Within HSE06, YCuBC (P4/nmm, #129) is found to have a bulk modulus of 135 GPa.
Mg3NSb (Pm-3m, #221) was studied in r2SCAN, where its bulk modulus equals 88 GPa.
Within MACE-MPA-0 (machine-learned potential), ordered YAs0.2Sb0.8 (I4/mmm, #139) is found to have a bulk modulus of 61 GPa.
Within Stillinger-Weber (force field), CdHgSTe (R3m) is found to have a bulk modulus of 49 GPa.
Within PBEsol, La2Pd2PBiO2 (P4mm, #99) is found to have a bulk modulus of 80 GPa.
Within PET-OMat-S (machine-learned potential), RuAl7 (P4/mmm, #123) is found to have a bulk modulus of 102 GPa.
ordered MgBe2S1.5Se1.5 (P3m1, #156) was studied in HSE06, where its bulk modulus equals 73 GPa.
Ti6MoWGe4 (C2/m) was studied in PBEsol, where its bulk modulus equals 163 GPa.
Within PET-OMat-S (machine-learned potential), LaYAg2 (P4/mmm, #123) is found to have a bulk modulus of 56 GPa.
LuScS2BrCl (Pmm2, #25) was studied in LDA, where its bulk modulus equals 32 GPa.
Within PET-MAD-S 1.6 (machine-learned potential), ordered Sn0.25Ge0.25Si0.5O2 (Cmm2, #35) is found to have a bulk modulus of 252 GPa.
Within r2SCAN, MoRh2Al (P4/mmm, #123) is found to have a bulk modulus of 252 GPa.
Y6Al2C (Fm-3m) was studied in SevenNet-l3i5 (machine-learned potential), where its bulk modulus equals 55 GPa.
V2Ru3Cu (P4/mmm, #123) was studied in HSE06, where its bulk modulus equals 259 GPa.
ordered AgIn0.5Ga0.5Te2 (I-42m, #121) was studied in PET-OMat-S (machine-learned potential), where its bulk modulus equals 38 GPa.
Within PBEsol, NbWGe2Si2 (P4mm) is found to have a bulk modulus of 188 GPa.
ScAlSi (I4_1md, #109) was studied in SevenNet-l3i5 (machine-learned potential), where its bulk modulus equals 95 GPa.
Within r2SCAN, Pt4Rh6LiAu (I4/mmm, #139) is found to have a bulk modulus of 222 GPa.
Ti2NbBi (P4/mmm) was studied in HSE12s, where its bulk modulus equals 136 GPa.
Within PBEsol, ordered KCuSe0.75S0.25 (Imm2, #44) is found to have a bulk modulus of 42 GPa.
Within PET-MAD-S 1.6+D3(BJ) (machine-learned potential), ordered Sc1.5Ga0.5YN3 (P-6m2, #187) is found to have a bulk modulus of 144 GPa.
CsRbNa2S2 (P4mm) was studied in SOGGA11, where its bulk modulus equals 10 GPa.
tricalcium tungstate (C2/m, #12) was studied in PBEsol, where its bulk modulus equals 127 GPa.
CaPt4Ag (F-43m, #216) was studied in PET-MAD-S 1.6 (machine-learned potential), where its bulk modulus equals 148 GPa.